Simulation summary

At the r2SCAN meta-GGA level, ZrKPO5 (space group C2/c) (keeping the AgZrPO5 lattice) shows an average high-frequency dielectric constant of 3.238 and a directionally averaged long-wavelength refractive index of 1.799.
According to r²SCAN+D4, Ag3K3AsP (space group R3m) has an average high-frequency dielectric constant of 7.137 and a directionally averaged long-wavelength refractive index of 2.671.
According to DFT (PBEsol), Al4As3Sb (space group Pmm2) (remark: doubtful) has an average high-frequency dielectric constant of 10.37, an average lattice thermal conductivity at 300 K of 36.17 W/m·K, a κl,avg (300 K, no isotope scattering) of 36.54 W/m·K and a directionally averaged long-wavelength refractive index of 3.220.
According to r2SCAN meta-GGA, the sodium lithium niobium oxide NaLi2Nb3O6 (space group Cm) has an average high-frequency dielectric constant of 7.955 and a directionally averaged long-wavelength refractive index of 2.821.
According to r²SCAN+D3(BJ)-ATM, the zinc beryllium selenide ZnBeSe2 (space group I-42d) has an average high-frequency dielectric constant of 6.003, a directionally averaged long-wavelength refractive index of 2.450 and an extraordinary minus ordinary refractive index of -0.032.
At the AK13 level, the calcium cadmium oxide Ca2CdO3 (space group P-3m1) (keeping the Ca2MgO3 lattice) shows an average high-frequency dielectric constant of 3.781, a directionally averaged long-wavelength refractive index of 1.944 and an extraordinary minus ordinary refractive index of -0.012.
At the r2SCAN meta-GGA level, the barium tin fluoride Ba2SnF8 (space group C2/m) shows an average high-frequency dielectric constant of 2.138 and a directionally averaged long-wavelength refractive index of 1.462.
At the r2SCAN meta-GGA level, the hafnium zirconium oxide HfZrO4 (space group Pmmn) (2/2 SL) shows an average high-frequency dielectric constant of 4.901 and a directionally averaged long-wavelength refractive index of 2.214.